Calculated properties

When As2BaFeTi (space group I-4m2, #119) is calculated with DFT-r2SCAN, the volume is 22.3 Å³/atom.